rVV10 predicts that tetragonal FePt₅Zn₄ (space group P4/mmm) has an orbital moment of the most magnetic element of 0.085 μB, a Poisson's ratio (Hill average) of 0.337, a longitudinal speed of sound in a polycrystal of 4.195 km/s, a transverse speed of sound in a polycrystal of 2.082 km/s and an elastic Debye temperature of 283.1 K.
TM gives monoclinic TiVRh (space group P2/c) a calculated band gap of 0.00 eV.
rev-vdW-DF2 predicts that rhombohedral Sc₂SSe₂ (space group R3m) has an electron effective mass of 0.66 electron masses.
hybrid DFT (HSE06) predicts that cubic Na₄HF₃ (space group Pm-3m) has a density of 2.440 g/cm³, a mean distance to the nearest neighbour of 2.337 Å, a lattice constant a of 4.673 Å and a mean distance from the Na site to its 6 nearest neighbours of 2.337 Å.
DFT (PBEsol) gives Ca4Al2Ge2AsP (space group Pm) (on the lattice of Sr4Al2Ge2AsP) (remark: doubtful) an extinction coefficient at 589 nm of 2.369.
EAM (force field) predicts that orthorhombic Ta₆MoW₄Cu (space group Imm2) has a shear modulus (Hill average) of 88.10 GPa, a Young's modulus (Hill average) of 231.6 GPa, a Poisson's ratio (Hill average) of 0.315, a longitudinal speed of sound in a polycrystal of 4.436 km/s, a transverse speed of sound in a polycrystal of 2.307 km/s and an elastic Debye temperature of 301.6 K.
HSE06+BSE predicts that C4H12F4O2Te2Ge2 (space group P-1) (at 4.5 GPa) has a binding energy of the lowest direct exciton of 0.727 eV, an energy of the lowest bright exciton of 3.601 eV and a refractive index at 589 nm with excitons of 2.112.
RPA@PBEsol predicts that orthorhombic Co₂Cu₄AgTi (space group Pmm2) (remark: doubtful: it includes the strain energy of another functional's geometry) has a formation energy of 0.08 eV per atom.
DFT (PBEsol) gives AgCu2Al4 (space group R-3m) (at 8 GPa) a calculated band gap of 0.00 eV.
DFT (PBEsol) gives triclinic Lu₄Sc₂RhO₁₂ (space group P1) a magnetic moment of 0.16 μB per atom.
DFT (r2SCAN) predicts that orthorhombic Cu₂ZnSiS₄ (space group Pmn2₁) has a calculated smallest direct gap of 1.818 eV. Experimentally, Cu2ZnSiS4 (Pmn21) has a smallest direct gap of 3.32 eV (wurtz-stannite, 300 K).
DFT (PBE) gives orthorhombic Ho₂NdNiAl₁₁ (space group Imm2) a formation energy of -0.33 eV per atom.
HSE06+D3 predicts that monoclinic C₁₀H₁₀Br₆IN₂P (space group C2/m) (under an applied pressure of 3 GPa) has a calculated smallest direct gap of 1.435 eV.
DFT (r2SCAN) predicts that rhombohedral CaCdC₂O₆ (space group R-3) has a static dielectric constant of 9.1.
PET-OMat-S (machine-learned potential) predicts that ZrNi2Zn3 (space group P6/mmm) has a bulk modulus of 133 GPa.
rev-vdW-DF2 predicts that triclinic P₄SO₇ (space group P-1) has a volume of 15.1 Å³ per atom.